Simulation summary

Calculations on an ordered monolayer of the alkene C4H8 (Si-H* + R-CH=CH2 → Si-CH2CH2R*, R = ethyl) on Si(111):H (1 H per topmost Si) (3.91 molecules per nm², 2 per cell) with rev-vdW-DF2 (remark: this kind of calculation missed its lab check) yield a SAM thickness (uncoated surface's top atom to molecules' top atom, H atoms excluded) of 4.9 Å. Calculations on an O atom (bonded to 1 In and 3 Zn; 2.56 Å from the defect) at an O vacancy (charge +2; the missing O was bonded to 1 In, 2 Ga and 1 Zn; nearest metals Ga at 2.1 Å, In at 2.2 Å, Ga at 2.3 Å, Zn at 2.4 Å and Ga at 3.6 Å) in amorphous InGaZnO4 (cooled at 270 K/ps) with HSE06 on r2SCAN geometries (remark: such values missed their lab check; a learned potential made the glass) yield a C_Q (e²qQ/h) of ¹⁷O of 2.19 MHz. Calculations on an ordered monolayer of the phosphonic acid C18H39O3P (R-PO(OH)2 → RPO3* + H2, R = octadecyl) on clean Mo(110) (3.58 molecules per nm², 1 per cell) with r2SCAN+rVV10 on rev-vdW-DF2 geometries (remark: this kind of calculation missed its lab check; such changes were mostly too negative) yield a work function change upon coating of -1.91 eV. Calculations on the gas-phase reaction e + Au(PH3) → PH3⁺ + Au + 2e with ωB97M-V//ωB97X-D3(BJ) (remark: not checked against measurements) yield a thermodynamic energy threshold E_thr at 0 K of 10.57 eV. Calculations on the reaction O-[C5H15N2Si]* + Hf(NMe2)4 → O-Hf(NMe2)3* + [C5H15N2Si]NMe2 (Hf(NMe2)4 = tetrakis(dimethylamido)hafnium) at a full inhibitor layer of tris(dimethylamino)(methyl)silane (bound by SiMe(NMe2)3 + H* → SiC5H15N2* + C2H7N; 1.4 per nm²) on OH-terminated amorphous SiO2 (4.1 OH nm⁻²) (1.45 nm² cell, gas at 10 Pa) with transition-state theory on rev-vdW-DF2//r2SCAN+rVV10 (remark: not checked against measurements; from a constrained structure, not a true saddle; one patch of a glass that a learned potential made; the separated products may be too high; the slab has a lower form; the true top may be higher; with estimated vibrations) yield a common logarithm of the net per-site reaction rate in s⁻¹ at 150 °C, competition from other reactions ignored of -17.4, a common logarithm of the net per-site reaction rate in s⁻¹ at 250 °C, competition from other reactions ignored of -15.2 and a common logarithm of the net per-site reaction rate in s⁻¹ at 350 °C, competition from other reactions ignored of -13.7. Calculations on the reaction O-H* + InMe3 → O-InMe2* + CH4 (InMe3 = trimethylindium) on OH-terminated amorphous Al2O3 (7.2 OH nm⁻²) (1.11 nm² cell) with r2SCAN+rVV10 (remark: one patch of a glass that a learned potential made; the slab has a lower form) yield a length of the new In-O bond in the product of 2.22 Å. With PBEsol at r2SCAN's lattice, we obtain for a titanium substitutional on hafnium complexed with hydrogen at an interstitial site in monoclinic hafnia (P21/c, #14) (charge +1, C1 symmetry) a d(H–O) at the defect of 0.991 Å and a H···O distance from the defect H atom to the nearest acceptor it points toward of 2.056 Å. Calculations on Y,F-codoped polar orthorhombic ZrO2 (Pca2₁) with Y on 12.5% of cation sites and F on 6.25% of anion sites (stress-free, one quasi-random Zr28Y4O60F4 cell) with r2SCAN+rVV10 yield a one third of the trace of the static dielectric tensor at fixed strain of 23.7, a static relative permittivity εr along the long axis a at constant strain of 20.6, a low-frequency dielectric constant along [010], clamped cell of 24.7 and an εcc(0) at fixed strain, c being the polar axis of 25.9. Calculations on La-doped monoclinic HfO2 (P21/c) with La on 6.25% of cation sites and charge-compensating vacancies on 1.56% of O sites (clamped to the polar phase's (111) plane at +1% biaxial strain, in its own lowest orientation, one quasi-random Hf30La2O63 cell) with r2SCAN+rVV10 (remark: not checked against measurements) yield a pseudocubic lattice parameter, shortest axis of 4.950 Å, an intermediate pseudocubic lattice parameter of 5.106 Å and a longest pseudocubic lattice constant of 5.300 Å. With LAK on r2SCAN geometries, we obtain for an O atom (bonded to 4 In; 2.78 Å from the defect) at interstitial H (charge +1; as a hydroxyl; nearest metals Zn at 2.5 Å, In at 2.5 Å, In at 2.6 Å, Ga at 2.7 Å and In at 3.1 Å) in amorphous In-Ga-Zn-O (In:Ga:Zn = 2:1:1) (remark: such values missed their lab check; a learned potential made the glass) a C_Q (e²qQ/h) of ¹⁷O of -1.92 MHz. Calculations on one triplet O2 molecule in amorphous porous organosilicate (SiCOH) with a 2:3 molar ratio of methyl groups to silicon (Si27C18O45H54 structural model) (at one cell's lowest site, centred 2.64 Å from the nearest atom of the undisturbed glass, closest contact O to H 2.70 Å) with PBE0-D3(BJ) on r2SCAN+rVV10 geometries (remark: not checked against measurements; the glass is a bond-switching model; the search can miss sites where the gas takes an electron or reacts) yield an insertion energy (from the gas phase, negative when bound) of -0.16 eV. Calculations on a vacancy of Hf in HfSiO4 (I41/amd) (charge +1, spin 1/2, about C1 symmetry, nucleus: Hf with 8 O at 2.05 to 2.38 Å, 2.34 Å from the atom with the most spin) with HSE06 (remark: the state is in doubt) yield a N↑ − N↓ in the atom's Voronoi cell of -0.010 electrons, a p-orbital spin population in the atom's PAW sphere of -0.001 electrons and an integrated d spin density inside the atomic PAW sphere of -0.009 electrons.